Task: estimate the DD-PBE0 on HSE06 geometries result for a nearest-neighbor B(C)–Ga(Si) pair in 4H-silicon carbide in P6_3mc (4H polytype, charge -1, spin 1/2, on the hexagonal site of Si and the quasi-cubic site of C, about Cs symmetry, nucleus: C with 4 Si at 1.88 to 1.90 Å, 2.99 Å from the atom with the most spin).
Answer: isotropic ¹³C hyperfine coupling constant 12.3 MHz, dipolar ¹³C hyperfine coupling constant T (A∥ = a_iso + 2T) 3.64 MHz and Voronoi spin population of the atom 0.035 electrons

Q: What does PBEsol on HSE06 geometries give for Mg on C's site next to a vacancy of C in C in Fd-3m (charge -1, spin 3/2, about C2h symmetry, nucleus: C with 4 C at 1.53 to 1.55 Å, 2.41 Å from the atom with the most spin, mean of 4 alike, the higher in isotropic coupling's size of 2 such) (remark: the ground state is unsure; not a gapped ground state in this method)?
A: The isotropic ¹³C hyperfine coupling constant is 6.52 MHz, the dipolar ¹³C hyperfine coupling constant T (A∥ = a_iso + 2T) is 1.17 MHz and the Voronoi spin population of the atom is 0.026 electrons.